Calculated properties

Within GAM, a Zn-on-B substitution in monoclinic Li3ScB2O6 (space group P21/c, monoclinic) (site fraction 1/8) is found to have a calculated largest energy gap near the Fermi level of 4.255 eV and a calculated energy separation between the highest filled and lowest empty states of 0.367 eV. LiNa3O5W (space group P-1) was studied in DD-PBE0, where its calculated largest energy gap near the Fermi level equals 6.531 eV and its calculated energy separation between the highest filled and lowest empty states equals 6.531 eV. Within HSE06, MgC2 (magnesium acetylide) (space group P42/mnm) is found to have a calculated largest energy gap near the Fermi level of 3.772 eV and a calculated energy separation between the highest filled and lowest empty states of 3.772 eV. ilmenite-type magnesium metasilicate was studied in LDA, where its calculated largest energy gap near the Fermi level equals 6.179 eV and its calculated energy separation between the highest filled and lowest empty states equals 6.179 eV. In experiments on MgSiO3 (enstatite, Pbca), the band gap is 8.8 eV (300 K, normal-incidence specular reflectance). Within r2SCAN, a neutral Br vacancy in Cd3AsCl2Br (space group Pm) (28-atom cell) is found to have a calculated largest energy gap near the Fermi level of 1.085 eV and a calculated energy separation between the highest filled and lowest empty states of 0.000 eV. Within HSE06, the Bi_Se defect (next to 4 Cd) in Cd3Se3Te2Zn2 (space group P1) (substituted fraction x = 1/9) is found to have a calculated largest energy gap near the Fermi level of 0.895 eV and a calculated energy separation between the highest filled and lowest empty states of 0.000 eV. Within PBEsol, Pt substituting for Li in Li2GeF6 (space group P42/mnm) (1 in 8) (remark: doubtful) is found to have a calculated largest energy gap near the Fermi level of 0.361 eV. The Lu_Sn defect in chalcopyrite zinc tin phosphide (space group I-42d) (substituted fraction x = 1/10) was studied in r2SCAN, where its calculated largest energy gap near the Fermi level equals 1.380 eV and its calculated energy separation between the highest filled and lowest empty states equals 0.000 eV. In experiments on ZnSnP2 (chalcopyrite, I-42d), the band gap is 1.45 eV (300 K, direct, undoped). In substituting for Si in SiGe (space group Pmma) (1 in 16) was studied in MS-PBEl, where its calculated largest energy gap near the Fermi level equals 0.399 eV and its calculated energy separation between the highest filled and lowest empty states equals 0.000 eV. In experiments on Si0.5Ge0.5 (alloy, amorphous), the optical gap is 1.43 eV (film, hydrogenated a-Si,Ge:H, about 50 at.% Ge, magnetron sputtered, Tauc plot). CuAu-ordered copper aluminum diselenide was studied in DD-r2SCANH, where its calculated largest energy gap near the Fermi level equals 2.587 eV and its calculated energy separation between the highest filled and lowest empty states equals 2.587 eV. In experiments on CuAlSe2 (chalcopyrite, I-42d), the band gap is 2.67 eV. Within HSE06, the Se_S defect in CsCuS (space group Cmcm) (substituted fraction x = 1/12) is found to have a calculated largest energy gap near the Fermi level of 2.783 eV and a calculated energy separation between the highest filled and lowest empty states of 2.783 eV. Hf2ZrS2Se4 (space group P-3m1) was studied in HSE06+D3(BJ), where its calculated largest energy gap near the Fermi level equals 0.799 eV and its calculated energy separation between the highest filled and lowest empty states equals 0.799 eV.